DFT results

PBEsol ΔSCF on r2SCAN+rVV10 geometries predicts that a C atom (bonded to 2 H, O and C; C-O 1.41 Å, C-C 1.51 Å; one of 3 alike) of intact adsorbed Si(OEt)4 on bare non-crystalline InGaZnO4 (coverage 0.86 × 10¹⁴ cm⁻²) (remark: its lab check passed, but had no case like this; one small patch, and a learned potential made the glass; at best metastable, as a reacted form is lower) has a C 1s core-level binding energy (CLBE, from the surface's pre-adsorption vacuum level, aligned to one measured peak) of 291.85 eV. HSE06 on r2SCAN geometries predicts that an O atom (bonded to 2 In, 1 Ga and 1 Zn at 1.87 to 2.24 Å) in amorphous In-Ga-Zn-O (In:Ga:Zn = 1:3:2) (defect-free, melt-quenched sample 2) (remark: such values missed their lab check; a learned potential made the glass) has a ¹⁷O C_Q of -2.64 MHz. HSE06-D3(BJ)//r2SCAN+rVV10 with a CCSD(T) cluster correction predicts that the etch step (*O)3Si(CH3) + HF(g) → (*O)3SiF + CH4(g) (HF replacing CH3) on a-SiO2 (4.1 Si-CH3/nm²) (four-coordinate Si site, Si-O = 1.61/1.64/1.66 Å and Si-C = 1.84 Å in the initial state, 1.84 Å bond dissociates, 1.45 nm² periodic cell) (remark: r2SCAN+rVV10 missed its lab check on barriers; may include the release of crowding strain; one patch of a glass that a learned potential made; one site of one small amorphous model) has an Ea (from the adsorbed state) of 2.26 eV, an ETS (relative to separated reactants) of 1.89 eV and a reverse activation energy relative to the adsorbed products of 3.68 eV. PBEsol predicts that the band of the rock of CH3 bonded to O (2 modes per cell) at the reacting site after the step N-H* + Hf(MeCp)2Me(OMe) → N-Hf(MeCp)2(OMe)* + CH4 on β-Si3N4(0001) with 6.0 NH2/nm² and 6.0 NH/nm² (1.5 nm² per periodic cell) (remark: not checked against measurements; the product may have lower forms; rough, from few k-points) has an in-plane IR intensity per cell (x + y) of 9.0 km/mol. B2GP-PLYP-D3(BJ)//ωB97X-D3(BJ) predicts that the gas-phase dissociation AlH3(NHMe2) → AlH3 + HNMe2 (remark: not checked against measurements) has a bond dissociation energy at 0 K of 1.35 eV. r2SCAN+rVV10 predicts that a free-standing (111) slab of polar orthorhombic (Pca21) Hf0.5Zr0.5O2 with 5 cation layers (P ∥ c, alt. Hf/Zr planes, O swapped for 2 F on both sides, 4× per side per 45 Å²) (remark: not checked against measurements; the k-mesh can miss a band edge) has an ionisation energy of the positively polarised face of 8.70 eV, an ionization potential (IP) of the negative polar face of 9.39 eV, a χ (P⁺ surface) of 4.56 eV, a depth of the conduction band minimum below the vacuum level of the negative polar face of 5.24 eV and a calculated band gap Eg (counting any surface states) of 4.15 eV. ωB97X-D3(BJ) predicts that gaseous Se(vinyl)⁺ (singlet, rearranged, cation of: vinylselenium) (remark: a ground state's spin is unsure) has a zero point energy (ZPE) of 1.141 eV, a lowest harmonic vibrational wavenumber of 501 cm^-1 and a highest vibrational frequency in the harmonic approximation of 3247 cm^-1. rev-vdW-DF2 predicts that CH3F* → CH3* + F* on the Si-terminated tetragonal MoSi2(112) surface (remark: not checked against measurements) has a ΔE_rxn (species adsorbed separately) of -2.99 eV.